Computed values

rhombohedral AlLaO₃, Mg–Si defect pair (Mg_Al–Si_Al), charge 0, atom: Mg with 6 O at 1.99 to 2.06 Å, part of the defect
functional: PBEsol ΔSCF on r2SCAN geometries
remark: such values missed their lab check, which had only other elements; the frozen core may make Mg's shifts 10 to 20% too large
Mg 2p core-level shift with respect to Mg_Al in the -1 charge state: 0.26 eV